- diffusion of the Ni vacancy along the Σ5 (210)[001] symmetric tilt grain boundary in CsCl-type NiAl: DFT-r2SCAN (remark: not checked against measurements) energy barrier to migration along [001] 0.37 eV, energy barrier to migration along [1-20] 2.04 eV, excess migration barrier over bulk for the easiest direction -2.42 eV, migration barrier in the easiest direction minus the bulk's, plus the segregation energy -2.46 eV
- diffusion of the Ru vacancy along the coincidence interface of RuAl(110) with Ti(0001), matched at 10:18 surface cells, rotated by 5.3°, Ti strained by -2.2% and -4.2%: DFT-PBEsol (remark: the same calculation in r2SCAN missed its lab check; an idealized interface) energy barrier to migration along [001] 2.53 eV, energy barrier to migration along [1-10] 2.16 eV, excess migration barrier over bulk for the easiest direction -0.03 eV, migration barrier in the easiest direction minus the bulk's, plus the segregation energy -0.21 eV
- m-ZrO2, interstitial silicon (Si(i)) diffusion, path: the lowest for long-range travel within one plane, charge +4: DFT-HSE06 (remark: not checked against measurements) migration barrier 2.43 eV, pressure derivative of the migration barrier, dE_m/dP -3.8 Å³, biaxial strain sensitivity of the activation energy for migration, (001) plane, tension positive -79 meV/%, dE_m/dε (uniaxial stress ∥ [100], tensile ε > 0) 148 meV/%
- Ti5Si3 (space group P63/mcm), interstitial copper (Cu(i)) diffusion: optB86b-vdW on r²SCAN geometries (remark: not checked against measurements) activation energy for migration in the [001] direction 0.22 eV, Em (3D) 2.75 eV, E_sol of Cu at the highest saddle point (μ_Cu = E_bulk) 1.40 eV
- CaSi2 (space group R-3m), Si(i): DFT-PBEsol (remark: the same calculation in r2SCAN missed its lab check on diffusion in compounds) migration barrier in the basal plane 0.09 eV, Ea for diffusion in the a–b plane, formation energy included, stoichiometric material at 300 °C 1.83 eV
- zircon-type ZrSiO4, oxygen-vacancy-assisted migration of oxygen-site chlorine, path: the lowest for long-range travel, charge +3: DFT-PBEsol (remark: not checked against measurements) migration barrier 3.15 eV, pressure derivative of the migration barrier, dE_m/dP 3.0 Å³, biaxial strain sensitivity of the activation energy for migration, (001) plane, tension positive -11 meV/%, min. dE_m/dε over orientations (uniaxial stress ∥ [100], tensile ε > 0) -130 meV/%, highest change in migration barrier per unit tensile strain over all orientations, uniaxial stress along [100] 120 meV/%
- the Ru adatom on Al/Ru-terminated Os2Al3-type Ru2Al3(112), ideal cut, lowest-energy termination: DFT-PBEsol (remark: the same calculation in r2SCAN missed its lab check on pure metals' adatoms; this ideal face wouldn't be stable in equilibrium; uses lower magnetic states in which it wasn't relaxed) migration energy barrier in the [-110] direction 1.41 eV, E_f + Em, diffusion ∥ [-110], stoichiometric, 300 °C 2.57 eV
- TaAl3 (space group I4/mmm), V(Al), D022 structure: RPBE (remark: the same calculation in r2SCAN missed its lab check on diffusion in compounds) migration barrier in the basal plane 1.03 eV, Ea for diffusion in the a–b plane, formation energy included, stoichiometric material at 300 °C 2.37 eV, activation energy for basal migration, measured from the lowest-lying metastable configuration on the path 0.56 eV, migration barrier along c 1.21 eV, activation enthalpy for diffusion parallel to c, ΔHf + ΔHm, at stoichiometry and 300 °C 2.56 eV
- the Al adatom on Al/Zr-terminated P6/mmm Zr4Al3(10-11), top atoms shifted to the lowest form found in the cut's own cell: DFT-PBEsol (remark: the same calculation in r2SCAN missed its lab check on pure metals' adatoms) migration energy barrier in the [010] direction 0.22 eV, E_f + Em, diffusion ∥ [010], stoichiometric, 300 °C 1.20 eV, migration barrier across [010] 1.07 eV, E_f + Em, diffusion ⊥ [010], stoichiometric, 300 °C 2.06 eV
- beta-Si3N4 (space group P63/m), interstitial iron (Fe(i)) diffusion, path: the lowest for long-range travel along one line, charge +1: DFT-r2SCAN (remark: not checked against measurements) migration barrier 0.54 eV, pressure derivative of the migration barrier, dE_m/dP 0.7 Å³
- Ta (space group Im-3m), vacancy-assisted ruthenium migration, on Ta's site, paired with a vacancy of Ta: DFT-r2SCAN (remark: not checked against measurements) Em (3D) 1.99 eV, highest saddle-point energy for solute jumps, relative to the most stable solute–vacancy pair 1.99 eV, Eb(solute–vacancy), with Eb > 0 for attraction 0.27 eV
- β-SiC, interstitial boron (B(i)) diffusion, path: the lowest for long-range travel, charge +3: DFT-PBEsol (remark: not checked against measurements) migration barrier 2.83 eV, pressure derivative of the migration barrier, dE_m/dP 4.3 Å³, lowest slope of migration energy vs. tensile biaxial strain in the (001) plane among hop orientations -95 meV/%, highest slope of migration energy vs. tensile biaxial strain in the (001) plane among hop orientations -63 meV/%, min. dE_m/dε over orientations (uniaxial stress ∥ [110], tensile ε > 0) -140 meV/%, highest change in migration barrier per unit tensile strain over all orientations, uniaxial stress along [110] 40 meV/%
- alpha-Ti (space group P63/mmc), Ti migration by the vacancy mechanism, path: a nearest-neighbour hop in the basal plane: DFT-r2SCAN (remark: a loosely converged saddle) migration barrier 0.53 eV
- diffusion of the Si self-interstitial along the (103)[010] symmetric tilt grain boundary in C11b MoSi2: DFT-PBEsol (remark: not checked against measurements) energy barrier to migration along [010] 0.48 eV, energy barrier to migration along [-301] 1.84 eV, excess migration barrier over bulk for the easiest direction 0.07 eV, migration barrier in the easiest direction minus the bulk's, plus the segregation energy -0.68 eV
- surface Ru vacancy on Ru/Si-terminated RuSi(211) (CsCl structure), ideal cut: RPBE (remark: the same calculation in r2SCAN missed its lab check on pure metals' adatoms; a lower path may exist; this ideal face wouldn't be stable in equilibrium) migration barrier across [01-1] 2.95 eV
- YAl2 (space group Fd-3m), V(Y): DFT-r2SCAN (remark: this method missed its lab check on diffusion in compounds) migration barrier 0.66 eV, Q (formation plus migration), stoichiometric crystal at 300 °C 2.34 eV
- MgO, interstitial fluorine (F(i)) diffusion, path: the lowest for long-range travel, charge +1: DFT-r2SCAN (remark: not checked against measurements) migration barrier 2.26 eV, pressure derivative of the migration barrier, dE_m/dP 0.5 Å³, lowest slope of migration energy vs. tensile biaxial strain in the (001) plane among hop orientations -134 meV/%, highest slope of migration energy vs. tensile biaxial strain in the (001) plane among hop orientations 56 meV/%, min. dE_m/dε over orientations (uniaxial stress ∥ [110], tensile ε > 0) -106 meV/%, highest change in migration barrier per unit tensile strain over all orientations, uniaxial stress along [110] 26 meV/%
- CoSi2 (space group Fm-3m), interstitial platinum (Pt(i)) diffusion: RPBE on r²SCAN geometries (remark: not checked against measurements) Em (3D) 2.74 eV, E_sol of Pt at the highest saddle point (μ_Pt = E_bulk) 2.28 eV
- Ni2Si (space group Pnma), Si vacancy: RPBE (remark: the same calculation in r2SCAN missed its lab check on diffusion in compounds) Em along b 1.85 eV, b-axis diffusion activation energy, E_f + Em, stoichiometric crystal at 300 °C 2.70 eV
- Al surface vacancy on Al4Ca(112) (I4/mmm, Al-terminated), ideal cut, lowest-energy termination: DFT-PBEsol (remark: the same calculation in r2SCAN missed its lab check on pure metals' adatoms) migration energy barrier in the [-110] direction 0.73 eV, E_f + Em, diffusion ∥ [-110], stoichiometric, 300 °C 1.52 eV
- WSi2 (space group I4/mmm), interstitial gold (Au(i)) diffusion: RPBE on r²SCAN geometries (remark: not checked against measurements) activation energy for migration within the (001) plane 1.47 eV, upper limit on the migration energy for diffusion in all three dimensions 3.37 eV
- YAl3 (space group P63/mmc), Y_Al–V_Al defect complex: DFT-r2SCAN (remark: this method missed its lab check on diffusion in compounds) migration barrier in the basal plane 2.55 eV, Ea for diffusion in the a–b plane, formation energy included, stoichiometric material at 300 °C 6.18 eV, migration barrier along c 1.51 eV, activation enthalpy for diffusion parallel to c, ΔHf + ΔHm, at stoichiometry and 300 °C 5.13 eV
- diffusion of the Co self-interstitial along the coincidence interface of B20 CoSi(001) with Ru(0001), matched at 5:15 surface cells, rotated by 11.6°, Ru strained by 2.5% and -1.4%: DFT-PBEsol (remark: the same calculation in r2SCAN missed its lab check; an idealized interface; the defect's lowest form includes an antisite, and might come apart; not relaxed in its magnetic state; the interface was relaxed in a higher electronic state) energy barrier to migration along [100] 1.53 eV, energy barrier to migration along [010] 1.53 eV, excess migration barrier over bulk for the easiest direction 0.24 eV, migration barrier in the easiest direction minus the bulk's, plus the segregation energy -2.57 eV
- AlAs, interstitial hydrogen (H(i)) diffusion, path: the lowest for long-range travel, charge +1: DFT-PBEsol (remark: not checked against measurements) migration barrier 0.34 eV, pressure derivative of the migration barrier, dE_m/dP -7.0 Å³, lowest slope of migration energy vs. tensile biaxial strain in the (001) plane among hop orientations 18 meV/%, highest slope of migration energy vs. tensile biaxial strain in the (001) plane among hop orientations 58 meV/%, min. dE_m/dε over orientations (uniaxial stress ∥ [110], tensile ε > 0) 4 meV/%, highest change in migration barrier per unit tensile strain over all orientations, uniaxial stress along [110] 53 meV/%